cubic Cr2Pt6B (space group Fm-3m) was studied in r2SCAN meta-GGA, where its plasma energy equals 4.03 eV, its root-mean-square Fermi velocity equals 3.28 ×10⁵ m/s, its bulk resistivity × electron mean free path equals 11.7 ×10⁻¹⁶ Ω m² and its spin polarization P of the electric current equals 51 %.